r2SCAN+rVV10//rev-vdW-DF2 predicts that the reaction Ru(C2H5)Cp(CO)2* → Ru(C2H4)Cp(CO)2* + H* on Ru(0001) precovered with 10.1 O per nm² (1.59 nm² cell) (remark: the same calculation in rev-vdW-DF2 missed its lab check on clean surfaces' barriers) has an activation barrier relative to the adsorbed reactant of 1.07 eV.
r2SCAN+rVV10//rev-vdW-DF2 gives the formation of B* and Me-amd* from BN(C(CH₃)(NCH₃))(CH₃)* on the (111) facet of Rh (Me-amd: N,N'-dimethylacetamidinate) (remark: the same calculation in rev-vdW-DF2 missed its lab check; the slab's lower magnetic state isn't used) an activation barrier relative to the adsorbed reactant of 1.37 eV.
RPBE//rev-vdW-DF2 predicts that the elementary step CH₄* → CH₃* + H* on CH₃C-covered Ir(111) with 5.8 preadsorbed CH₃C per nm² (surface cell area 1.03 nm²) (remark: the reactant is unbound in this method, so this means little) has an activation barrier relative to the adsorbed reactant of 1.36 eV.
rev-vdW-DF2 predicts that the surface reaction HCl(ads) → Cl(ads) + H(ads) on hexagonal MoSi₂(101̄1) with Si termination (remark: this method missed its lab check) has an activation barrier relative to the adsorbed reactant of 0.22 eV and an ETS relative to the gas-phase reactant of -0.04 eV.
rev-vdW-DF2 predicts that the decomposition of surface-bound SiH₂Cl₂ to surface-bound SiH₂Cl and chlorine adatom on Mo(321) (remark: this method missed its lab check; it probably has a faster way to split; the saddle is mainly another motion than the bond's breaking; further bonds break past the saddle) has an activation barrier relative to the adsorbed reactant of 0.06 eV and an ETS relative to the gas-phase reactant of -0.77 eV.
r2SCAN+rVV10//rev-vdW-DF2 gives the reaction Ti(N(CH3)2)(NH2)(Cp)* → Ti(N(CH3)2)(Cp)* + NH2* on N/Ti-terminated TiN(100) (remark: the same calculation in rev-vdW-DF2 missed its lab check) an activation barrier relative to the adsorbed reactant of 1.28 eV.
r2SCAN+rVV10//rev-vdW-DF2 predicts that the reaction Cu(dmap)2* → Cu(CH3N(CH3)CH2C(CH3)O)(dmap)* + H* on Al-terminated θ-CuAl2(001) precovered with 1.6 dmap per nm² (1.83 nm² cell, dmap: 1-dimethylamino-2-propoxide) (remark: the same calculation in rev-vdW-DF2 missed its lab check on clean surfaces' barriers; the layer rearranges into a higher form than its reference, and a lower one may exist) has an activation barrier relative to the adsorbed reactant of 1.21 eV and an ETS relative to the gas-phase reactant of -1.96 eV.
optB88-vdW//rev-vdW-DF2 gives SiCl₂* decomposition to SiCl* + Cl* on the Si termination of C49-TiSi₂(021) in the a < c < b cell setting (remark: the same calculation in rev-vdW-DF2 missed its lab check) an activation barrier relative to the adsorbed reactant of 0.45 eV and an ETS relative to the gas-phase reactant of -1.63 eV.
optB88-vdW//rev-vdW-DF2 predicts that the elementary step CHCHCHCC* → CCHCHCC* + H* on β-Mo₂N(001) (Mo/N termination) (remark: the same calculation in rev-vdW-DF2 missed its lab check) has an activation barrier relative to the adsorbed reactant of 1.03 eV.